* ZrO2 (polar orthorhombic, No. 29) doped with Sr and Ta on 3.12% and 6.25% of the cation sites respectively, stress-free, one quasi-random Zr29Ta2SrO64 cell, uniform polarization reversal with the polar and spacer layers swapping roles: DFT-LDA (remark: the same calculation in r2SCAN+rVV10 missed its lab check; real films switch at far lower fields) forward intrinsic coercive field (maximum-slope estimate from the switching path) 9.9 MV/cm, backward intrinsic coercive field (maximum-slope estimate from the switching path) 10.3 MV/cm
* monoclinic ZrO2 (#14), Sr_Zr-Ta_Zr pair, charge 0, spin 1/2, about C1 symmetry, nucleus: Zr with 7 O at 2.04 to 2.31 Å, 3.91 Å from the atom with the most spin: PBEsol on HSE06 geometries (remark: this charge is never the stable one; the isotropic part is numerically unsure by about 3 MHz; the isotropic part lacks core polarization) isotropic component of the ⁹¹Zr hyperfine tensor -4.47 MHz
* wurtzite GaN, Ca_Ga-Mg_Ga pair, charge -1, spin 1/2, about Cs symmetry, nucleus: Mg with 4 N at 2.01 to 2.09 Å, part of the defect, 2.09 Å from the atom with the most spin: r2SCAN on HSE06 geometries (remark: the isotropic part lacks core polarization) ²⁵Mg Fermi contact term a_iso 3.53 MHz, ²⁵Mg axial hyperfine parameter b (A∥ = a + 2b) -0.28 MHz
* hydroxylated (0001) surface of wurtzite ZnO with 5.6 bridging OH groups per nm², C atom (in C10H14InO4; bonded to H and 2 C; one of 2 alike) of the adsorbed product of the step O-H* + In(acac)3 → O-In(acac)2* + Hacac, coverage 0.92 per nm²: r2SCAN on r2SCAN+rVV10 geometries (remark: the slab has an unscreened polarization field; the product may have lower forms) Bader atomic charge q(C) in the electronic ground state 0.00 e, Bader charge of C with the core hole (hole charge included) -1.25 e, Bader electron gain ΔN of the adsorbate in response to core ionization (overestimates the transferred charge) 0.14
* amorphous mixed oxide of indium, gallium and zinc in the atomic proportions 2:1:2, random atom, defect-free: LAK ΔSCF on r2SCAN geometries (remark: not checked against measurements; a learned potential made the glass) average Zn 2p chemical shift from the mean zinc binding energy in the defect-free film (14 sites) 0.01 eV, Zn 2p core-level shift (CLS) from the mean Zn 2p BE of the defect-free film, minimum across 14 sites -0.35 eV, maximum ΔEB(Zn 2p) over 14 sites, referenced to the mean for Zn in the defect-free film 0.46 eV, Zn 2p XPS BE shift variability between sites (1 SD, n = 14) 0.22 eV, avg. ΔBE(Zn 2p) (9 sites bonded to 4 O, vs. mean Zn BE of the defect-free film) 0.04 eV, avg. ΔBE(Zn 2p) (5 sites bonded to 5 O, vs. mean Zn BE of the defect-free film) -0.04 eV
* 2H-AlN, Ca_Al-Mg_Al pair, charge +1, spin 3/2, about Cs symmetry, nucleus: Al with 4 N at 1.86 to 1.89 Å, 1.86 Å from the atom with the most spin, mean of 2 alike: DD-PBE0 on HSE06 geometries (remark: a state with opposed spins is lower; the ground state is unsure) ²⁷Al quadrupolar coupling constant -3.67 MHz, net unpaired spin inside the atomic Voronoi polyhedron -0.002 electrons
* O vacancy decorated with 2 F atoms in the interfacial region of orthorhombic Hf0.5Zr0.5O2(100) on amorphous SiO2, 1.9 Å into the amorphous SiO2 from interface 1: DFT (r2SCAN) (remark: one site in one model; not checked against measurements) reaction energy of passivation, atoms exchanged with F2 molecules (negative if exothermic), EF at gap center of orthorhombic Hf0.5Zr0.5O2 -7.72 eV, passivation reaction energy (negative if exothermic) from 2 HF, releasing H2 (Fermi level at mid-gap of orthorhombic Hf0.5Zr0.5O2) -2.08 eV
* Co in place of Al at the Σ = 9 (221) symmetric tilt grain boundary (tilt axis [1-10]) in CsCl-type RuAl, one solute atom per 0.80 nm²: DFT (r2SCAN) (remark: not checked against measurements; may not be fully relaxed; the fracture surfaces are metastable) Rice-Wang change in work of separation per solute atom, solute left in its as-cleaved position (negative if embrittling) 0.14 eV, change in the Griffith work of interfacial separation due to the solute (solute left at the site where cleavage finds it) 0.03 J/m², segregation energy at the free surface without solute redistribution after cleavage, zero at a substitutional site in bulk RuAl (negative = segregates) -0.05 eV
* P substituting for C, plus added H, near the SiO2/4H-SiC(11-20) interface, 2.1 Å into the 4H-SiC from interface 1: hybrid DFT (HSE06) (remark: one site in one model; its depth differs with its charge) net spin polarization N↑ − N↓ in charge state +1 1 Bohr magnetons, largest atomic Hirshfeld spin population, on C, charge state +1 0.54 Bohr magnetons
* gaseous GeCl4(NHMe2), name: tetrachloro(dimethylamine)germanium: G0W0@ωB97X-D3(BJ)//ωB97X-D3(BJ) ionisation energy of occupied level 13, counted from the highest, degenerate levels grouped 18.3 eV
* reaction Ni(iPr-amd)2(g) + SiH4(g) → NiSi(s) + 2 CH3CH(CH3)NCHCH3(g) + 4/3 CH3CCH(g) + 2 HCN(g) + 13/3 H2(g), iPr-amd: N,N'-diisopropylacetamidinate: ωB97M(2) with measured sublimation enthalpies and rev-vdW-DF2's formation energy of the solid (remark: the same calculation in ωB97M-V missed its lab check) reaction enthalpy at 298 K 4.74 eV
* alpha-quartz SiO2 (#154), Ge_Si-Li_i pair, charge +1, atom: Li with 4 O at 1.93 to 1.98 Å and 2 Si at 2.56 to 2.59 Å, part of the defect: HSE06 ΔSCF on r2SCAN geometries (remark: such values missed their lab check, which had only other elements) Li 1s XPS chemical shift vs. interstitial Li (q = +1) -0.13 eV